DFT results

formula  symmetry  case  measured  method  remark  result
bismuth selenide Bi<sub>2</sub>Se<sub>3</sub>  C2/m  at 3 gigapascals  Bi2Se3 (tetradymite, R-3m) at ambient pressure: band gap = 0.27 eV (298 K)  HSE06+D3  -  calculated VBM–CBM gap 0.6 eV
Be<sub>2</sub>S<sub>4</sub>TeZn<sub>3</sub>  R3m  -  -  DFT-HSE06  -  calculated VBM–CBM gap 2.4 eV
double perovskite Br<sub>6</sub>Cs<sub>2</sub>NaY  -  -  -  BLYP  doubtful  hole effective mass m<sub>h</sub>* harmonically averaged over directions 1.534 mₑ
Pd<sub>2</sub>Se<sub>3</sub>SnTe<sub>3</sub>  P3m1  -  -  r2SCAN-L  doubtful: it includes the strain energy of another functional's geometry  E<sub>f</sub> -0.3 eV/atom
cadmium gallium bismuth telluride CdGaBiTe  R3m  -  -  MS-PBEl  -  density of states N(E) averaged over approximately E<sub>F</sub> ± 0.2 eV 0.045 states/eV per atom
Ti-V-Fe compound TiV<sub>2</sub>Fe  Immm  -  -  DFT-r2SCAN  -  atomic volume 13 Å^3/atom
cubic GaMn<sub>3</sub>  Fm-3m  biaxial ε<sub>∥</sub> = +2%, (111) plane  -  DFT-r2SCAN  doubtful  atomic volume 15 Å^3/atom
barium strontium hafnium sulfide BaSrHfS<sub>4</sub>  Cmmm  -  -  rVV10  doubtful: it includes the strain energy of another functional's geometry  total-energy difference E − E(ordered I4mm) 0.276 meV atom⁻¹
GeSe2  P63/mmc  -  GeSe2 (amorphous): optical gap = 2.2 eV (optical absorption)  HSEsol  -  calculated VBM–CBM gap 0.0 eV
Hf-Fe-Ni compound Hf<sub>3</sub>Fe<sub>2</sub>Ni  P4/mmm  -  -  DFT (LDA)  -  density of states N(E) averaged over approximately E<sub>F</sub> ± 0.4 eV 0.838 states/eV per atom
barium scandium bismuth oxide Ba<sub>2</sub>ScBiO<sub>6</sub>  P4/mmm  P4/mmm site ordering, fraction of unlike pairs = 67%  -  DFT-HSE06  doubtful: it includes the strain energy of another functional's geometry  total-energy difference E − E(ordered Fm-3m) 34.04 meV atom⁻¹
Ni5Si  Pmmn  spins ferromagnetic  -  AM05  doubtful: it includes the strain energy of another functional's geometry  E<sub>f</sub> -0.4 eV/atom